Calculated properties

With r2SCAN, we obtain for the (001) surface plane of PtCu5 (space group P2/m) (6.2 Å thin film) an average DOS within approximately ±0.2 eV of the Fermi level of 0.381 states/eV per atom.
Calculations on the (010) surface plane of SrN6 (space group Fddd) (5.7 Å thin film) with PET-OMat-S (machine-learned potential) yield a surface energy per unit area of 0.25 J/m2.
With HSE12s+SOC, we obtain for the (10-10) surface plane of La2Sc (space group R32) (3.6 Å thin film) an electron work function of 2.75 eV.
Calculations on Hf3ZrIn3 (space group P63/m) with MACE-MPA-0 (machine-learned potential) yield a volume per atom of 22.2 Å^3/atom.
With r2SCAN, we obtain for VIr2Te3Se3 (space group Cm) a mean bond length at the Te site for 3-fold coordination of 2.646 Å and a mean bond length at the Se site for 3-fold coordination of 2.549 Å.
With r2SCAN, we obtain for the (110) surface plane of Ru2RhPt (space group P4mm) (5.7 Å thin film) an average DOS within approximately ±0.2 eV of the Fermi level of 1.337 states/eV per atom.
With r2SCAN, we obtain for NbCu2Ga (space group P4/mmm) a calculated band gap E_g of 0.00 eV.
With r2SCAN+D3(BJ), we obtain for KNa3H4 (space group Pm-3m) a Θ_D (elastic) of 459.1 K.
With SevenNet-0 (machine-learned potential), we obtain for the (100) surface plane of Ag2GeS2Te (space group Imm2) (8.3 Å thin film) a surface energy per unit area of 0.20 J/m2.
With PBEsol, we obtain for Mg2Cd4Y3Ag3 (space group Imm2) a polycrystalline longitudinal sound velocity of 3.820 km s⁻¹, a transverse wave speed c_T in a polycrystalline solid of 1.922 km s⁻¹ and a Θ_D (elastic) of 233.1 K.
With PBEsol, we obtain for a neutral O interstitial in La14InAl (space group P4/mmm) (32-atom cell, chemical potentials of the pure elements) a ΔE_f of -5.45 eV.
With Stillinger-Weber (force field), we obtain for the (11-20) surface plane of HgZn2S2Se (space group P3m1) (9.9 Å thin film) a surface energy per unit area of 0.88 J/m2.
With LDA, we obtain for an Y-for-Th substitution in ThFeH6 (space group R-3m) (site fraction 1/4) a calculated width of the largest electronic gap close to E_F of 1.063 eV and a calculated energy separation between the highest filled and lowest empty states of 0.000 eV.
With SCAN+rVV10, we obtain for a Br-for-Cl substitution (site 2 of 3) in beta-Y2NCl3 (space group C2/m) (site fraction 1/18) (remark: doubtful: it includes the strain energy of another functional's geometry) an energy of substitution of 0.65 eV.
Calculations on the (010) surface plane of Ag2Al (space group Cm) (4.4 Å thin film) with HISS (remark: doubtful: it includes the strain energy of another functional's geometry) yield a surface energy per unit area of 1.11 J/m2.
With r2SCAN+D3(BJ)-ATM, we obtain for the (101) surface plane of TiAu2 (space group I4/mmm) (15.8 Å thin film) an average DOS within approximately ±0.2 eV of the Fermi level of 0.581 states/eV per atom, a spin polarization near E_F of 18.15 % and a maximum atom-resolved spin moment of 0.641 μB.
Calculations on RbKCa2Sb2 (space group P4mm) with PBEsol yield a m_e* of 0.64 mₑ.
With HSE06, we obtain for Y3Sc2InN6 (space group P4mm) a calculated width of the largest electronic gap close to E_F of 1.253 eV and a calculated energy separation between the highest filled and lowest empty states of 1.253 eV.
Calculations on Mg2Al3GaO8 (space group R-3m) with SG4 yield a volume per atom of 9.7 Å^3/atom.
With OFR2, we obtain for RuCuAl4 (space group I4/mmm) an average DOS within approximately ±0.4 eV of the Fermi level of 0.466 states/eV per atom.
With r2SCAN+rVV10, we obtain for a Zn-for-Ni substitution (5-fold site) in TiNi2Si3 (space group I4/mmm) (site fraction 1/16) (remark: doubtful: it includes the strain energy of another functional's geometry) an energy of substitution of 2.79 eV.
With HSE06, we obtain for Co2NiPtB4 (space group Cm) a calculated band gap E_g of 0.00 eV.
Calculations on Cd3Hg2Se3S2 (space group Cm) with HSE06 yield an E_form of -0.55 eV atom⁻¹.
Calculations on PtNi2Cu3 (space group R-3m) with PBEsol yield a c13 of 127.0 GPa, a c33 of 346.5 GPa, a c44 of 53.76 GPa, a maximum atom-resolved spin moment of 0.403 μB, a Poisson's ratio from the Hill-averaged bulk and shear moduli of 0.345 and a polycrystalline longitudinal sound velocity of 5.028 km s⁻¹.
With OFR2, we obtain for a Mn-for-Sn substitution in 2H-SnS2 (site fraction 1/9) (remark: doubtful: it includes the strain energy of another functional's geometry) an energy of substitution of -0.36 eV.
With HSE06, we obtain for Cs2CaZn2Se3S (space group Cm) a ρ_calc of 4.416 g cm⁻³, a ⟨d_NN⟩ of 2.752 Å, a unit-cell parameter a of 15.95 Å, a cell length b of 4.187 Å, a cell parameter along the c axis of 8.386 Å and a conventional unit-cell parameter β of 108.7 °.
With BEEF-vdW, we obtain for Fr2WBr6 (space group Fm-3m) an average DOS within approximately ±0.2 eV of the Fermi level of 1.599 states/eV per atom.
With r2SCAN+D3(BJ)-ATM, we obtain for the (100) surface of TiVO4 (space group Pmma) (7.6 Å film) (remark: doubtful: the result may have an error that comes from the set-up or the analysis) a maximum atom-resolved spin moment of 1.231 μB.
With HSE06, we obtain for Zr8Rh (space group I4/mmm) a calculated band gap E_g of 0.00 eV.
Calculations on a neutral Ba vacancy (site 2 of 2) in Ba3Ti2SnO9 (space group P-3m1) (30-atom cell, chemical potentials of the pure elements) with SCAN (remark: doubtful: it includes the strain energy of another functional's geometry) yield a ΔE_f of 9.76 eV.
With r2SCAN+D3(BJ), we obtain for a neutral Te vacancy (next to 3 Ga) in InGa2TeSe2 (space group P1) (36-atom cell) a mean outward NN displacement Δr around the defect of -0.302 Å and a greatest distance moved by any host atom of 0.640 Å.
With r2SCAN+D3(BJ), we obtain for the (11-20) surface plane of MgTi2C (space group R-3m) (4.6 Å thin film) an average DOS within approximately ±0.2 eV of the Fermi level of 1.053 states/eV per atom.